(001)-oriented HfNb3Se2 surface (#12)
functional: r²SCAN+rVV10
work function φ: 3.39 eV